{"compound": "In₅IrCe", "space_group": "#123", "system": "Sn_In defect (12-fold site), site fraction 1/20", "method": "rMS-RPBEl", "density of states within about 0.4 eV of the Fermi level [states/eV per atom]": 0.756, "spin polarisation near the Fermi level [%]": 42.39, "net spin moment of the cell [μB]": 4.047, "largest spin moment on one atom [μB]": 0.771}
{"compound": "BaHf4S8", "space_group": "R-3m", "system": "neutral Ar interstitial, 26-atom cell", "method": "r2SCAN+SOC", "density of states within about 0.4 eV of the Fermi level [states/eV per atom]": 0.324}
{"compound": "SnPt₃La₂Si₄", "space_group": "#21", "system": "Pb_Si defect (site 2 of 3), site fraction 1/12", "method": "HSE06", "density of states within about 0.4 eV of the Fermi level [states/eV per atom]": 0.259}
{"compound": "Pt3Au2", "space_group": "P-3m1", "system": "neutral Pt vacancy (next to 6 Au and 6 Pt), 35-atom cell", "method": "OFR2", "density of states within about 0.4 eV of the Fermi level [states/eV per atom]": 0.981}
{"compound": "Mg2Th", "space_group": "Fd-3m", "system": "La substituting for Th, 1 in 8", "method": "r²SCAN", "density of states within about 0.4 eV of the Fermi level [states/eV per atom]": 0.911}
{"compound": "In₈AuLa₂", "space_group": "#123", "system": "Ba_La defect, site fraction 1/8", "method": "optB88-vdW", "density of states within about 0.4 eV of the Fermi level [states/eV per atom]": 0.449}
{"compound": "rock-salt ZrC", "space_group": "#225", "method": "PBEsol", "density of states within about 0.4 eV of the Fermi level [states/eV per atom]": 0.158}
{"compound": "B2 AlPd", "space_group": "#221", "system": "Ta_Pd defect, site fraction 1/16", "method": "r2SCAN+SOC", "density of states within about 0.4 eV of the Fermi level [states/eV per atom]": 0.342}